First-principles data

formula & symmetry & functional & calculated band-gap energy [eV] \\
\hline
AlSrGeH & P3m1 & hybrid DFT (HSE06) & 1.08 \\